Calculated properties

| Compound | Space group | Case | Method | Remark | Only stable charge [e] |
|---|---|---|---|---|---|
| B1 lead selenide | - | Zn incorporated on the Pb sublattice ($\mathrm{Zn_{Pb}}$) | HSE | this method missed its lab check | 0.00 |
| rutile (titanium dioxide) | - | Ce incorporated on the Ti sublattice ($\mathrm{Ce_{Ti}}$) | DD-RSH-CAM | a further charge may be stable; not checked against measurements | 0.00 |
| trigonal tellurium | - | Pt at an interstitial site ($\mathrm{Pt_{i}}$) | DD-RSH-CAM | a lower state may be missing; a further charge may be stable; this method missed its lab check | 0.00 |
| galena (lead sulfide) | Fm$\bar{3}$m | Mn incorporated on the Pb sublattice ($\mathrm{Mn_{Pb}}$) | DD-RSH-CAM | this method missed its lab check | 0.00 |
| luzonite Ga3AlAs4 | P-43m | B on Ga's site, an ordered alloy | HSE | - | 0.00 |
| Al$_{8}$SbAs$_{7}$ | F$\bar{4}$3m | Ga incorporated on the Al sublattice ($\mathrm{Ga_{Al}}$), ordered alloy, 16e site, 3 As + 1 Sb neighbours at a mean 2.49 Å | HSE | - | 0.00 |
| zinc-blende CdS | F-43m | interstitial Ar | DD-RSH-CAM | a lower state may be missing; this method missed its lab check | 0.00 |
| BiSbTe$_{3}$ | P2/m | Se incorporated on the Te sublattice ($\mathrm{Se_{Te}}$), ordered alloy, 1e site, 2 Sb + 4 Bi neighbours at a mean 3.23 Å | r²SCAN+rVV10 with HSE06 band edges | this method missed its lab check | 0.00 |